Calculated properties

the reaction AlH3(N(CH3)3)* → AlH3* + N(CH3)3* on Al/Ir-terminated IrAl(110) precovered with 6.8 Cl per nm², 1.02 nm² cell / r2SCAN+rVV10//rev-vdW-DF2 (remark: the same calculation in rev-vdW-DF2 missed its lab check on clean surfaces' barriers; any barrier to entering the layer is left out) / energy of the transition state relative to the gas-phase reactant: -2.60 eV
Si₀.₅Ge₀.₅(100)-(2×1) with the dangling bond of every dimer atom saturated by one H, Cl atom (in Cl3Ga; bonded to Ga; one of 2 alike) of reacted GaCl3 (inserted into a surface Ge-Si bond), coverage 0.82 per nm² / r2SCAN+rVV10 (remark: one random arrangement of the alloy; other products may be lower) / bond length Cl-Ga: 2.15 Å / height above the adsorbate-free surface's top heavy atom: 3.6 Å
1L-NbOCl₂ in the NbOI₂-type phase, at -1% biaxial strain, in a form with no polar shift, on the polar form's lattice / r2SCAN+rVV10 (remark: not checked against measurements) / energy relative to the polar form: 8.18 meV per 8-atom cell
amorphous Si₂N₂O surface with 1.7 NH₂/nm², 3.4 OH/nm² and 3.4 NH/nm², etch step (*NH)2(*O)Si(OH) + H2O(g) + H2O(g) → (*NH)(*O)Si(OH)2 + *NH2 + H2O(g) (H2O breaking the Si-N back bond, with a second H2O as the proton's relay), at the Si that starts bonded to O at 1.62, O at 1.66, N at 1.70 and N at 1.73 Å, whose 1.73 Å bond breaks, 1.18 nm² cell / HSE06-D3(BJ)//r2SCAN+rVV10 (remark: its edge-sharing tetrahedra may be unusually reactive; one patch of a glass that a learned potential made; one site of one small amorphous model; the surface is metastable, as it has a lower form) / calculated gap of the thin slab with its surface states (after the step, with any gaseous product gone): 5.28 eV / highest occupied level of the slab (after the step, with any gaseous product gone, relative to vacuum): -6.35 eV / lowest unoccupied level of the slab (after the step, with any gaseous product gone, relative to vacuum): -1.07 eV
Si solute at the Σ = 27 (115)[11̄0] symmetrical tilt boundary in face-centred cubic Cu, 1.0 solute atoms per nm² / PBEsol (remark: the same calculation in r2SCAN missed its lab check; may depend on the cell's size) / segregation energy from its most stable site in bulk Cu (negative if bound) (most stable site): -0.13 eV
aluminium nitride, Pd substituting for Al, charge 0, spin 3/2, about C3v symmetry, nucleus: Al with 4 N at 1.89 to 1.91 Å, 4.98 Å from the atom with the most spin / HSE06 (remark: the isotropic part lacks core polarization) / principal ²⁷Al hyperfine value (smallest in size): 1.24 MHz / principal ²⁷Al hyperfine value (middle in size): 1.24 MHz / principal ²⁷Al hyperfine value (largest in size): 2.34 MHz
polar orthorhombic (Pca21) HfO2 with Al on 6.25% of the cation sites, Gd on 6.25% of the cation sites and compensating vacancies on 3.12% of the O sites, stress-free, one quasi-random Hf28Al2Gd2O62 cell, single domain, axis 1 the long one and 3 along the polarization as counted from fluorite / r2SCAN+rVV10 (remark: not checked against measurements; the polar phase is strongly distorted; uncertain, as one strain is very soft) / piezoelectric constant d31: 3.5 pm/V / piezoelectric constant d32: -4.3 pm/V / piezoelectric constant d15: 17.9 pm/V / piezoelectric constant d24: 32.7 pm/V
oxygen vacancy near the HfO₂/GaN(0001) interface, 3.5 Å into the amorphous HfO2 from interface 2, the N face, (000-1), of GaN against HfO2, at a site bonded to 4 Hf / r2SCAN (remark: one site in one model; one charge is only metastable; includes a wider rearrangement of the stack; a nearby site is lower; a lower state of another sort isn't counted; not converged with the cell's size; a lower structure may be missing; the same calculation in HSE06 missed its lab check) / transition level above valence band of GaN (+2/+1): 4.03 eV / transition level above valence band of GaN (+2/0): 3.37 eV
amorphous InGaZnO_x (In/Ga/Zn molar ratio 4/2/3), In atom (bonded to 5 O; 3.64 Å from the defect) at an O vacancy holding two H (charge 0; as two H on metals; the missing O was bonded to 1 In, 1 Ga and 2 Zn; nearest metals Ga at 1.6 Å, Zn at 1.9 Å, In at 2.5 Å, Zn at 2.7 Å and Zn at 3.4 Å) / r2SCAN (remark: not checked against measurements; a learned potential made the glass; with the core hole its sign may differ) / initial-state In 1s binding-energy shift (relative to its element's mean in the defect-free film): -0.10 eV / initial-state In 1s binding-energy shift (relative to the same atom without the defect): -0.41 eV
wurtzite beryllia, pair made of B substituting for Be and B substituting for Be, charge -1, C1 symmetry / r2SCAN / bond length B-O (the shortest at the defect): 1.437 Å / mean distance from B to 2 O neighbours (for the defect's B with the longer distance to its nearest O): 1.518 Å / net spin moment: 1 μB
amorphous indium gallium oxide with an atomic In:Ga ratio of 1:1, O atom (bonded to 1 In and 2 Ga; 2.79 Å from the defect) at an O vacancy holding one H (charge -1; as H on metal; the missing O was bonded to 3 In and 1 Ga; nearest metals Ga at 1.5 Å, In at 2.4 Å, In at 2.4 Å, In at 2.5 Å and Ga at 3.6 Å) / LAK on r2SCAN geometries (remark: such values missed their lab check; a learned potential made the glass; it may ionize in a larger cell; metals trap two of the electrons, and in HSE06 such forms are almost never as stable as charge +1) / quadrupole coupling C_Q of ¹⁷O: 5.09 MHz
the gas-phase protolysis NbBr5 + (CH3)3CNH2 → Nb((CH3)3CNH)Br4 + HBr / transition-state theory with Eckart tunneling on PBE0-D3(BJ)//ωB97X-D3(BJ) (remark: the same calculation in ωB97M-V missed its lab check on rates) / log10 of the rate constant in cm³ molecule⁻¹ s⁻¹ (100 °C, high-pressure limit): -20.1 / log10 of the rate constant in cm³ molecule⁻¹ s⁻¹ (200 °C, high-pressure limit): -19.1 / log10 of the rate constant in cm³ molecule⁻¹ s⁻¹ (300 °C, high-pressure limit): -18.5 / log10 of the rate constant in cm³ molecule⁻¹ s⁻¹ (400 °C, high-pressure limit): -18.0
ordered Hf₀.₅Zr₀.₅O₂ in Pc, pair made of La substituting for Zr and La substituting for Zr, polar orthorhombic phase, Hf and Zr in alternate (001) planes, charge -1, spin 1/2, about C1 symmetry, nucleus: O with 1 O at 2.06 Å, 1 Hf at 2.08 Å, 1 Zr at 2.12 Å and 1 La at 2.30 Å, with the most spin / HSE06 (remark: this charge is never the stable one) / net p spin on the atom (in its PAW sphere): 0.454 electrons
single interstitial Ru atom in a-SiBCN:H with 8% H, charge 0, mean over cells' lowest sites / r2SCAN (remark: not checked against measurements; the glass is a bond-switching model; the guest binds to a flaw of the glass in some cells; the glass settled further in some cells) / solution energy (against bulk Ru): 1.41 eV / solution energy (against a free Ru atom): -4.86 eV
baddeleyite-type hafnium dioxide, pair made of C substituting for O and Sc substituting for Hf, charge +1, spin 1, on the O site with 3 Hf at a mean 2.08 Å, about C1 symmetry, nucleus: Hf with 6 O at 2.04 to 2.27 Å and 1 C at 2.46 Å, 2.46 Å from the atom with the most spin / DD-PBE0 on HSE06 geometries (remark: the ground state is unsure) / net spin on the atom (in its Voronoi cell): 0.092 electrons
silicon carbodiimide nitride in Aea2, In substituting for C / DD-RSH-CAM / distance from the In atom to its nearest neighbour, N (charge 0): 1.85 Å / displacement of the In atom from the lattice site (charge 0): 0.24 Å / distance from the In atom to its nearest neighbour, N (charge -1): 1.86 Å / displacement of the In atom from the lattice site (charge -1): 0.88 Å / distance from the In atom to its nearest neighbour, N (charge -2): 1.98 Å / displacement of the In atom from the lattice site (charge -2): 1.22 Å